## PtCdAg2 (space group P-6m2)
DFT (PBEsol) results
Debye temperature ΘD from the average sound velocity: 232.4 K